{"formula": "reaction RuO(dmbd)* → RuO* + dmbd* on Ru(10-15)", "case": "dmbd: 2,3-dimethylbutadiene", "xc": "rev-vdW-DF2", "length of the breaking Ru-C bond in the transition state [angstrom]": 3.59, "magnitude of the TS imaginary frequency with the slab atoms held fixed [cm⁻¹]": 39, "net Bader charge of the adsorbate at the transition state [e]": -0.98, "zero-point vibrational energy correction to the forward reaction barrier [eV]": -0.01}